{"formula": "gaseous AlO2", "case": "name: aluminium dioxide", "xc": "ωB97M-V//ωB97X-D3(BJ)", "negative-ion energy change on relaxing from the neutral's geometry [eV]": -0.18}
{"formula": "gaseous RuCpMe", "case": "name: (cyclopentadienyl)(methyl)ruthenium", "xc": "ωB97M-V//ωB97X-D3(BJ)", "remark": "a ground state's spin is unsure", "negative-ion energy change on relaxing from the neutral's geometry [eV]": -0.23}
{"formula": "gaseous TiCl3(NHtBu)", "case": "name: (tert-butylamido)trichlorotitanium", "xc": "ωB97M-V//ωB97X-D3(BJ)", "negative-ion energy change on relaxing from the neutral's geometry [eV]": -0.52}
{"formula": "gaseous Co(PF3)2", "case": "name: bis(trifluorophosphine)cobalt", "xc": "ωB97M-V//ωB97X-D3(BJ)", "remark": "a ground state's spin is unsure; spin-contaminated", "negative-ion energy change on relaxing from the neutral's geometry [eV]": -0.39}
{"formula": "gaseous WF2Cl", "case": "name: chlorodifluorotungsten", "xc": "ωB97M-V//ωB97X-D3(BJ)", "negative-ion energy change on relaxing from the neutral's geometry [eV]": -0.04}
{"formula": "gaseous Mo(acac)2", "case": "name: bis(acetylacetonato)molybdenum", "xc": "ωB97M-V//ωB97X-D3(BJ)", "remark": "a ground state's spin is unsure; spin-contaminated", "change in anion energy upon optimization from the neutral structure (anion rearranges) [eV]": -0.36}
{"formula": "gaseous NiCl(NH2)", "case": "name: amidochloronickel", "xc": "ωB97M-V//ωB97X-D3(BJ)", "negative-ion energy change on relaxing from the neutral's geometry [eV]": -0.02}
{"formula": "gaseous PtS2", "case": "name: platinum disulfide", "xc": "ωB97M-V//ωB97X-D3(BJ)", "remark": "spin-contaminated", "negative-ion energy change on relaxing from the neutral's geometry [eV]": 0.04}